First-principles data

PET-OMat-S (machine-learned potential) predicts that Mn4Ir3PtSn4 intermetallic [P-43m, cubic] (remark: not the ground state) has a shear sound speed (polycrystalline) of 1.474 km/s and a Debye temperature ΘD from the average sound velocity of 184.6 K. PET-MAD-S 1.6 (machine-learned potential) predicts that Ca3Zn2Cd2 intermetallic [Immm, orthorhombic] has a shear sound speed (polycrystalline) of 1.987 km/s and a Debye temperature ΘD from the average sound velocity of 223.1 K. GFN1-xTB (tight binding) predicts that GaInAl2P3Sb [Amm2, orthorhombic] has a shear sound speed (polycrystalline) of 2.580 km/s and a Debye temperature ΘD from the average sound velocity of 301.2 K. SevenNet-l3i5 (machine-learned potential) gives the silver gold aluminum oxide Ag3AuAl4O8 [Imm2, orthorhombic] a shear sound speed (polycrystalline) of 2.874 km/s and a Debye temperature ΘD from the average sound velocity of 426.1 K. GGA-PBEsol gives La8P4SeS2 [C2/m] a shear sound speed (polycrystalline) of 2.667 km/s and a Debye temperature ΘD from the average sound velocity of 292.4 K. MACE-MPA-0 (machine-learned potential) gives Cd4Rb2Cs2SbAs3 [I4mm, tetragonal] a shear sound speed (polycrystalline) of 1.406 km/s and a Debye temperature ΘD from the average sound velocity of 143.5 K. MACE-MPA-0+D3(BJ) (machine-learned potential) gives CdPbTa2O7 [Imma] a shear sound speed (polycrystalline) of 3.096 km/s and a Debye temperature ΘD from the average sound velocity of 430.8 K. Stillinger-Weber (force field) predicts that the zinc cadmium mercury telluride Zn3CdHg4Te8 [Cm, monoclinic] has a shear sound speed (polycrystalline) of 1.578 km/s and a Debye temperature ΘD from the average sound velocity of 166.8 K. r2SCAN meta-GGA gives the strontium calcium copper antimonide Sr3CaCu2Sb2 [P-4m2, tetragonal] a shear sound speed (polycrystalline) of 2.201 km/s and a Debye temperature ΘD from the average sound velocity of 236.8 K. PET-OMat-S (machine-learned potential) gives Co7Cu2Ag intermetallic [Amm2, orthorhombic] a shear sound speed (polycrystalline) of 2.489 km/s and a Debye temperature ΘD from the average sound velocity of 365.5 K. PET-OMat-S (machine-learned potential) gives Mg5S3TeSe [Imm2, orthorhombic] a shear sound speed (polycrystalline) of 3.437 km/s and a Debye temperature ΘD from the average sound velocity of 415.8 K. MACE-MPA-0 (machine-learned potential) predicts that PbCaSrBaSe4 [P2/m, monoclinic] has a shear sound speed (polycrystalline) of 2.214 km/s and a Debye temperature ΘD from the average sound velocity of 231.6 K. SevenNet-l3i5 (machine-learned potential) gives Sb4As2Se2S [C2/m, monoclinic] (remark: doubtful: it relaxed to a cell whose proportions differ from the given one's by over 8%) a shear sound speed (polycrystalline) of 1.239 km/s and a Debye temperature ΘD from the average sound velocity of 134.1 K. MACE-MPA-0 (machine-learned potential) gives SnTi8GeN4O2 [Imm2, orthorhombic] a shear sound speed (polycrystalline) of 3.972 km/s and a Debye temperature ΘD from the average sound velocity of 581.5 K. PET-MAD-S 1.6 (machine-learned potential) predicts that CaBa3Te2Se2 [Cmmm, orthorhombic] has a shear sound speed (polycrystalline) of 2.151 km/s and a Debye temperature ΘD from the average sound velocity of 212.2 K. GGA-PBEsol predicts that BaSrZn6In intermetallic [P3m1, trigonal] has a shear sound speed (polycrystalline) of 1.512 km/s and a Debye temperature ΘD from the average sound velocity of 183.0 K. GGA-PBEsol gives Cu2ZnSiS3Se [Cm] a shear sound speed (polycrystalline) of 2.806 km/s and a Debye temperature ΘD from the average sound velocity of 355.2 K. GGA-PBEsol predicts that the lithium silver mercury bromide LiAgHgBr4 [I-4, tetragonal] has a shear sound speed (polycrystalline) of 0.956 km/s and a Debye temperature ΘD from the average sound velocity of 103.6 K. r2SCAN meta-GGA predicts that Zn2Sc6CS [C2/m, monoclinic] has a shear sound speed (polycrystalline) of 3.471 km/s and a Debye temperature ΘD from the average sound velocity of 430.1 K. MACE-MPA-0 (machine-learned potential) predicts that Mn8CN [Fm-3m] has a shear sound speed (polycrystalline) of 3.718 km/s and a Debye temperature ΘD from the average sound velocity of 556.9 K. MACE-MPA-0 (machine-learned potential) predicts that Nb4W2Si3Ge [Amm2] has a shear sound speed (polycrystalline) of 3.320 km/s and a Debye temperature ΘD from the average sound velocity of 444.0 K. PET-OMAD-S (machine-learned potential) predicts that the potassium rubidium thallium iodide KRb2Tl3I6 [C2/m, monoclinic] has a shear sound speed (polycrystalline) of 1.090 km/s and a Debye temperature ΘD from the average sound velocity of 103.4 K. r2SCAN meta-GGA gives In2Cu2TeSeS2 [P1, triclinic] a shear sound speed (polycrystalline) of 2.084 km/s and a Debye temperature ΘD from the average sound velocity of 240.7 K. Stillinger-Weber (force field) predicts that Zn4HgSeTe4 [P1] has a shear sound speed (polycrystalline) of 1.877 km/s and a Debye temperature ΘD from the average sound velocity of 205.9 K.